| compound | symmetry | method | K 3p orbital occupancy per atom | occupied K 3p band center relative to the valence band maximum [eV] | C 2p orbital occupancy per atom | occupied C 2p band center relative to the valence band maximum [eV] | P 3p orbital occupancy per atom | occupied P 3p band center relative to the valence band maximum [eV] |
|---|---|---|---|---|---|---|---|---|
| C2H5KN3O3PS2 | P-1 | r2SCAN+rVV10 | 6.0 | -12.03 | 1.6 | -7.03 | 1.9 | -6.23 |